DFT results

[r²SCAN] Pt at the Σ19 (116)[1-10] symmetric tilt grain boundary in bcc Mo, substituting for Mo 1.6 Å from the boundary plane, one solute atom per 0.61 nm² (remark: this method missed its lab check): E_seg relative to a substitutional site in bulk Mo (negative if bound) = -1.06 eV